First-principles data

- lithium aluminum tantalum oxide Li$_{7}$AlTa$_{2}$O$_{10}$ (space group C2, #5): GW (G0W0 from r²SCAN) computed band gap 6.26 eV
- Mg-Zr-Al compound MgZrAl$_{2}$ (space group P4/mmm, #123): r2SCAN enthalpy of formation -0.40 eV/atom
- Th-Ta compound ThTa$_{9}$ (space group P4/nmm, #129): r2SCAN net spin moment 0.00 μB per atom
- B-doped Si (10^18 cm⁻³) grown at 720 °C: HSE (25% exact exchange in Si, 33% in Ge) defect energies with mass action (remark: an upper limit) log₁₀(compensating charge density/cm⁻³) 12
- Ni$_{3}$Ag/Ru(0001) at 0 °C: our DFT code (PBE) d-band centre position E$_{d}$ -1.25 eV, lowest exchange energy E$_{ex}$ with the second layer 0.94 eV, CO adsorption energy E$_{ads}$ -1.83 eV, C–O stretching frequency of atop CO 2015 cm^-1
- Ca3NdNi4 (space group P-6m2): r2SCAN (remark: 4f moments left out; the magnetic order is undecided) net spin moment 0.00 μB per atom
- LiMgF3 (space group R3c): r2SCAN enthalpy of formation -3.56 eV/atom
- Li-Ba-Pt compound LiBaPt (space group P4/nmm, #129), (001) surface plane: r2SCAN surface energy per unit area 0.36 J/m^2
- thallium magnesium chloride (space group P6$_{3}$/mmc, #194): r²SCAN+rVV10 enthalpy of formation -1.82 eV/atom
- W$_{2}$SeS$_{3}$ (space group P$\bar{3}$m1, #164): r²SCAN+rVV10 computed band gap 0.94 eV
- SnSe with 10^19.04 thallium dopant atoms per cubic centimetre, synthesized at 300 °C with the anion share set to 1: HSE (33% exact exchange) defect energies in mass action log10 hole carrier concentration (cm-3) 19.04
- Al2O3: the α-Al2O3(0001) surface with 2 F and 2 H added, structure 4f9a94: our DFT code (PBEsol) E − E$_{start}$ -0.33 eV
- Me3SiOMe (T = 350 °C): our DFT code (PBE-D3) transition-state energy on oxide 0.86 eV, reaction energy on oxide -0.26 eV, log₁₀ of the oxide selectivity S$_{oxide}$ 1.96, log₁₀(fraction of the slower surface coated) -1.49
- TmNiBN (space group P4/nmm), (001) surface: PET-MAD (on structures that it relaxed, not DFT) activation energy for dissociative chemisorption of NH$_{3}$(g) (ML potential energies and geometries) 0.29 eV, NH$_{3}$ dissociation barrier from the adsorbed state, with energies and relaxed structures from a machine-learned interatomic potential 0.96 eV
- Mg-Pd-Sn compound MgPdSn (space group Pnma, #62): r2SCAN density ρ 7.05 g/cc, E$_{compound}$ − E$_{competing}$ phases 31 meV/atom, energy of cohesion 3.54 eV/atom, Fermi-level density of states 0.23 per eV per atom
- ZnSb2F12 (space group R-3): r²SCAN+rVV10 density ρ 4.64 g/cc, E$_{compound}$ − E$_{competing}$ phases -37 meV/atom, energy of cohesion 3.72 eV/atom
- Cd2ZnS3 (space group Cmc21): HSE06 computed minimum vertical gap between the valence and conduction bands 2.54 eV
- pyrite-type nickel disulfide: PBE enthalpy of formation -0.25 eV/atom; vs measured: formation enthalpy = -131.4 kJ/mol (298 K)
- CdHfO3 (space group R3c): r2SCAN shallow-donor binding energy in the hydrogenic effective-mass approximation 11.56 meV, effective Bohr radius of a hydrogenic donor 26.1 Å, static relative permittivity ε$_{r}$ screening a point charge 23.8
- lithium gallium telluride LiGa$_{2}$Te$_{4}$ (space group P$\bar{3}$m1, #164): r2SCAN enthalpy of formation -0.47 eV/atom
- calcium hexafluorosilicate (space group R$\bar{3}$, #148): r2SCAN net spin moment 0.00 μB per atom
- La3PbC (space group Pm-3m): r²SCAN+rVV10 net spin moment 0.00 μB per atom
- lanthanum molybdenum boride LaMo$_{3}$B$_{3}$ (space group Pm$\bar{3}$n, #223): r2SCAN net spin moment 0.00 μB per atom
- LiPb2F5 (space group Cmc21): r²SCAN+rVV10 enthalpy of formation -2.70 eV/atom
- Zr-Al-Sn compound Zr$_{3}$Al$_{5}$Sn$_{2}$ (space group Cmmm, #65), (010) surface plane: r2SCAN work function 4.15 eV
- anatase TiO2 (space group I41/amd): r2SCAN enthalpy of formation -3.33 eV/atom; vs measured: formation enthalpy = -939.7 kJ/mol (anatase, 298 K)
- sodium indium vanadium oxide Na$_{3}$InV$_{2}$O$_{8}$ (space group C2/m, #12): r2SCAN density ρ 3.71 g/cc, E$_{compound}$ − E$_{competing}$ phases -27 meV/atom, energy of cohesion 5.06 eV/atom
- TiN (B1) at N richness 0.5: VASP (PBEsol) area fraction of {100} facets 100 %, mean electron work function 3.11 eV, spread in work function 0 meV, mean surface stress 4.50 N/m
- zinc tin sulfide ZnSnS$_{3}$ (space group Cmc2$_{1}$, #36): HSE06 computed band gap 1.05 eV
- BeSi$_{2}$O$_{5}$ (space group Ccc2, #37): DD-r²SCANH DD-r2SCANH minimum direct gap minus fundamental gap 0.40 eV
- NaGaTe2 (space group I-42d): r²SCAN+rVV10 volume 32.9 A^3/atom
- lead magnesium chloride PbMgCl$_{6}$ (space group C2, #5): HSE06 computed minimum vertical gap between the valence and conduction bands 2.82 eV